formula, case, functional, remark, result
low-cristobalite SiO2(101) with 4.9 single silanol groups per square nanometre, "reaction O-SiHCl2* + O3 → O-SiCl2(OOOH)* (oxidant's insertion; following O-H* + SiHCl3 → O-SiHCl2* + HCl; the grafted Si is bonded to one O of the surface), 1.63 nm² surface cell", ωB97M-V//r2SCAN+rVV10, not checked against measurements, "adsorption energy before reaction (negative if bound) -0.26 eV; reaction energy (from the separated reactants to the product) -3.79 eV; reaction energy (from the separated reactants to the product, at the best site found) -4.09 eV"
"Si(110), with one H on each top Si atom", "etch step (*Si)(*SiH)2Si• + IF5(g) → (*Si)(*SiH)2SiF + IF4(g) (the dangling bond taking F from IF5), 1.25 nm² cell", HSE06-D3(BJ)//r2SCAN+rVV10 with a ωB97M-V cluster correction, not checked against measurements, adsorption energy before reaction (negative if bound) -0.37 eV; reaction energy (from the separated reactants to the separated products) -1.82 eV